## InGaZnO₄ (amorphous), Zn atom (bonded to 4 O; 3.88 Å from the defect) at interstitial H (charge -1; as a hydroxyl; nearest metals Zn at 2.5 Å, Zn at 2.5 Å, Ga at 2.7 Å, In at 2.9 Å and Ga at 3.0 Å)
HSE06 on r²SCAN geometries results
remark: such values missed their lab check; a learned potential made the glass; it may ionize in a larger cell; metals trap two of the electrons, and in HSE06 such forms are almost never as stable as charge +1
⁶⁷Zn NMR quadrupolar coupling parameter C_Q: -13.7 MHz